* scandium trialuminide (Al3Sc) (No. 221), randomly distributed substitutional Cu on Al sites, c = 12.0/100 per lattice site, or 16% relative to Al sites only: DFT-PBEsol electronic density of states at the Fermi energy, N(EF) 0.35 states/(eV atom)
* (0001) surface of β-Si3N4 bearing 6.0 NH2 and 6.0 NH per nm², one impact of a neutral 50 eV Ar atom, incident along the normal, on a line that passes 1.55 Å from H 0.1 Å above the top and 0.40 Å from H 0.8 Å below the top, slab at 0 K, depths below the host's highest atom, negative above it: r2SCAN molecular dynamics (remark: one trajectory, not a mean) distance from the projectile to the nearest atom at 23.1 fs 1.51 Å, distance from the projectile to the nearest atom at 30.2 fs 1.93 Å, distance from the projectile to the nearest atom at 65.7 fs 1.66 Å, distance from the projectile to the nearest atom at 105.5 fs 2.19 Å, distance from the projectile to the nearest atom at 146.9 fs 2.66 Å, distance from the projectile to the nearest atom at 171.7 fs 3.32 Å